First-principles data

Sr3PdAl3Si2 [P-62m]; r2SCAN; volume per atom 22.6 Å3/atom